Computed values

Calculations on trigonal Te (+3% biaxial strain in the (0001) plane) with PBE+D3(BJ) yield a lowest optical phonon at the zone centre (negative if imaginary) of 80.99 cm⁻¹. Calculations on CdZn4S5 (R3m) with PET-OMAD-S (machine-learned potential) yield a lowest optical phonon at the zone centre (negative if imaginary) of 37.91 cm⁻¹. Calculations on rock-salt ScN (+1.5% biaxial strain in the (001) plane) with PET-OMat-S (machine-learned potential) yield a lowest optical phonon at the zone centre (negative if imaginary) of 223.9 cm⁻¹. With GGA-PBEsol, we obtain for CdSiMoO6 (P312) a lowest optical phonon at the zone centre (negative if imaginary) of -39.19 cm⁻¹, a mean electronic relative permittivity of 5.442, a long-wavelength refractive index (mean over directions) of 2.333 and a birefringence (extraordinary less ordinary index) of -0.275. Calculations on an atomically thin sheet of InGaSe2 with GGA-PBEsol yield a lowest optical phonon at the zone centre (negative if imaginary) of 44.16 cm⁻¹. Calculations on an atomically thin sheet of SnSe2 (on the lattice of SnS2) with r²SCAN yield a lowest optical phonon at the zone centre (negative if imaginary) of 116.2 cm⁻¹. Calculations on Hg2STe (P3m1) with GGA-PBEsol yield a lowest optical phonon at the zone centre (negative if imaginary) of 14.67 cm⁻¹. Calculations on Hg2SSe (P3m1, no. 156) with GGA-PBE yield a lowest optical phonon at the zone centre (negative if imaginary) of 22.71 cm⁻¹. With r²SCAN, we obtain for ScNbC2 (P4/mmm, no. 123) a lowest optical phonon at the zone centre (negative if imaginary) of 109.3 cm⁻¹. With MACE-MPA-0 (machine-learned potential), we obtain for AgAlMn2O6 (P4/mmm, no. 123) a lowest optical phonon at the zone centre (negative if imaginary) of -341.3 cm⁻¹. Calculations on Ga3AlAs4 (Amm2, no. 38) (at 4 GPa) with PET-OMat-S (machine-learned potential) yield a lowest optical phonon at the zone centre (negative if imaginary) of 49.84 cm⁻¹. Calculations on Na2MoO4 (Cmcm) (on the lattice of Na2CrO4) with r²SCAN yield a lowest optical phonon at the zone centre (negative if imaginary) of -49.47 cm⁻¹. Calculations on HfNbCN (P4/mmm, no. 123) with SevenNet-0 (machine-learned potential) yield a lowest optical phonon at the zone centre (negative if imaginary) of 91.23 cm⁻¹. With PET-OMat-S (machine-learned potential), we obtain for SbAlAs2 (P3m1, no. 156) a lowest optical phonon at the zone centre (negative if imaginary) of 62.87 cm⁻¹. With GGA-PBEsol, we obtain for ScInGaN3 (P3m1, no. 156) a lowest optical phonon at the zone centre (negative if imaginary) of 110.2 cm⁻¹, a mean electronic relative permittivity of 9.442 and a long-wavelength refractive index (mean over directions) of 3.073. With PET-OMat-S (machine-learned potential), we obtain for Ru3Ir2NiCu2 (C222, no. 21) a lowest optical phonon at the zone centre (negative if imaginary) of 74.41 cm⁻¹.